Computed values

r2SCAN+rVV10 gives a surface O atom (bonded to Si, and to Nb of the adsorbate; 0.1 Å below the adsorbate-free surface's top heavy atom) beside reacted Nb(NtBu)(NEt2)3 (turned into C16H41N4Nb (with H2 from the slab, on O)) on α-cristobalite SiO2(101) with 4.9 single silanols per nm² (coverage 0.61 per nm²) (remark: other products may be lower) an O–Si bond length of 1.61 Å and a length of the O-Nb bond to the adsorbed species of 2.01 Å.